HfTiNbVO8 in Pm, monoclinic by PBEsol → avg. distance from Ti to its 6 NNs 1.976 angstrom, avg. distance from Nb to its 6 NNs 1.998 angstrom
TiSnGe4O12 in C2 by r2SCAN → avg. distance from Ti to its 6 NNs 1.993 angstrom, avg. distance from Sn to its 6 NNs 2.067 angstrom
Na2TiO3 in C2/c, monoclinic by PBEsol → avg. distance from Ti to its 6 NNs 1.988 angstrom
Hf2Zr2TiWN6 in C2, monoclinic by PBE → avg. distance from Ti to its 6 NNs 2.215 angstrom, avg. distance from W to its 6 NNs 2.258 angstrom
ordered Hf0.5Zr0.25Ti0.25Cl4 in P1, triclinic by PBE+D3(BJ) → avg. distance from Ti to its 6 NNs 2.383 angstrom
W2TiMoSe8 in Pmm2, orthorhombic by r2SCAN+D3(BJ) → avg. distance from Ti to its 6 NNs 2.548 angstrom
TiMnIr2Br12 in C2, monoclinic by rev-vdW-DF2 → avg. distance from Ti to its 6 NNs 2.529 angstrom, avg. distance from Mn to its 6 NNs 2.633 angstrom
HfTi2N3 in Immm, orthorhombic by PBEsol → avg. distance from Ti to its 6 NNs 2.151 angstrom
Na4TiSnO6 in C2, monoclinic by PBEsol → avg. distance from Ti to its 6 NNs 2.000 angstrom, avg. distance from Sn to its 6 NNs 2.098 angstrom
TiWMoReS8 in Pmm2 by PBE+D3(BJ) → avg. distance from Ti to its 6 NNs 2.400 angstrom
Te2TiO6 in P21/c by PBEsol → avg. distance from Ti to its 6 NNs 1.956 angstrom
ordered Hf0.5Ti0.5ZrNbN3 in Amm2, orthorhombic by PBEsol → avg. distance from Ti to its 6 NNs 2.204 angstrom
ordered Hf0.25Ti0.25Zr0.5O2 in C222, orthorhombic by PBE → avg. distance from Ti to its 6 NNs 1.998 angstrom